First-principles data

We ran r2SCAN on Gd at the Y position in rhombohedral yttrium oxyfluoride [R-3m] (remark: this charge state isn't settled) and found that its d_min(Gd–O), q = +2 is 2.21 Å and its Gd off-site displacement, q = +2 is 0.08 Å.